Computed values

formula, symmetry, case, theory, result
Ca₂GaSb, "Amm2, no. 38", -, LAK, ΔE_f -0.70 eV per atom
NaLiAu₂Ge₂, "Imm2, no. 44", (100) in-plane biaxial strain of +1.6%, PBE+D3, computed band gap 0.00 eV